Simulation summary

PW91 predicts that the ordered Hf₀.₅Ti₀.₅O₂(100) surface (I4̄m2) (film thickness 7.8 Å) has an ionization energy of 6.88 eV.

vdW-DF2 gives a neutral Mg monovacancy (VMg) in a sheet of ordered Mg₀.₅Cd₀.₅Cl₂ (24-atom supercell) a computed widest band gap in the vicinity of the Fermi level of 4.546 eV and a computed HOMO-LUMO gap of 0.032 eV.

DFT-PBEsol gives a neutral Ti monovacancy (VTi) in ordered Zr₀.₅Ti₀.₅H (Pmmm) (32-site supercell, all Δμ = 0 relative to the elemental phases) an energy of formation of 2.76 eV.

MACE-MPA-0 (machine-learned potential) predicts that Ge substituting for As in CuAu-ordered GaAlAs2 (P-4m2) (1 in 16) has an energy of substitution of 1.21 eV.

DFT-PBEsol gives an Al-for-Ga substitution (AlGa) (4-fold site) in InGaO₃ (P1) (1 of 6 replaced) (remark: doubtful: it includes the strain energy of another functional's geometry) an energy of substitution of -2.54 eV.

DFT-PBEsol gives Li₂Mg₂BiAs (Pmm2) a DOS within ~0.4 eV of EF of 0.135 states/eV per atom.

DFT-PBEsol predicts that Sc₂Ga₃AlN₆ (P3m1) has a computed widest band gap in the vicinity of the Fermi level of 1.316 eV and a computed HOMO-LUMO gap of 1.316 eV.

rSCAN gives a B-for-C substitution (B_{C}) in V₂CN (P4/mmm) (B doping level: 25%) a DOS within ~0.4 eV of EF of 0.575 states/eV per atom.

RPBE gives Mg substituting for Al (site 2 of 2) in InGaAl2N4 (Pm) (1 in 8) a computed widest band gap in the vicinity of the Fermi level of 1.796 eV and a computed HOMO-LUMO gap of 0.000 eV.

DFT (LDA) predicts that the hexagonal hafnium diboride(112̄0) surface (film thickness 4.7 Å) has a DOS within ~0.2 eV of EF of 0.390 states/eV per atom.

SevenNet-l3i5 (machine-learned potential) gives a two-dimensional crystal of BiSbSTe₂ an E_form of -0.23 eV atom⁻¹.

DFT-PBE gives the PbSn₃O₈(010) surface (Cmmm) (film thickness 3.5 Å) a vacuum work function of 6.30 eV.

DFT-PBEsol predicts that ZrN (I4/mmm) (under +3% of biaxial strain in the (001) plane) has a DOS within ~0.4 eV of EF of 0.333 states/eV per atom.

DFT (r2SCAN) predicts that ordered Sn₀.₀₆₂₅Ge₀.₉₃₇₅ (P3m1) has a cell length a of 4.039 angstrom and a lattice parameter c of 26.70 angstrom.

DFT (r2SCAN) predicts that IrRh₂Co₃ (P1) has an average volume per atom of 12.7 A^3/atom.

r²SCAN+rVV10 predicts that the praseodymium(0001) surface (P6₃/mmc) (film thickness 8.3 Å) (remark: doubtful) has a vacuum work function of 3.20 eV. Experimentally, Pr (hexagonal, P63/mmc) has a work function of 2.7 eV (photoelectric).

DFT-PBE gives the (010) surface of ZnTiMoO6 (Cm) (7.3 Å film) an electron affinity χ of 4.32 eV.

DFT-PBE gives vanadium dioxide(R) a DOS within ~0.2 eV of EF of 0.473 states/eV per atom, a spin polarization near the Fermi level of 97.03 % and a largest local magnetic moment (spin contribution) of 1.013 Bohr magnetons.

DFT-PBE predicts that a neutral Mg monovacancy (VMg) (site 3 of 3) in ordered Mg₀.₅Zn₀.₅O (P3m1) (36-atom supercell) has an avg. 1NN radial relaxation around the defect (+ outward, − inward) of 0.262 angstrom and a largest atomic shift in the host crystal of 0.264 angstrom.

vdW-DF-C09 gives a neutral Hf monovacancy (VHf) in HfTa₂C₃ (Immm) (30-site supercell, all Δμ = 0 relative to the elemental phases) (remark: doubtful: it includes the strain energy of another functional's geometry) an energy of formation of 5.78 eV.

PBE+D3(BJ) gives a neutral S monovacancy (VS) (site 4 of 5) in TaMo₃S₅Te₃ (Pm) (24-site supercell, all Δμ = 0 relative to the elemental phases) an energy of formation of 3.06 eV.

DFT (LDA) predicts that a two-dimensional crystal of ordered Sn₀.₅Ge₀.₅Se₂ (P2/m) (1L nanosheet) has a computed minimum direct band gap of 0.342 eV.

PW91 gives the gallium(III) sulfide(100) surface (Imm2) (film thickness 9.1 Å) an ionization energy of 6.03 eV.

DFT-PBE gives the InAl₂P₃(010) surface (Imm2) (film thickness 17.8 Å) an electron affinity χ of 4.48 eV.